BEEF-vdW, on RPBE's structures run on L21 Co₂FeGa, (110) surface, slab: large finished: adsorption energy of N by BEEF-vdW = -0.43 eV, adsorption energy of O by BEEF-vdW = -0.44 eV, adsorption energy of N less that of O by BEEF-vdW = 0.01 eV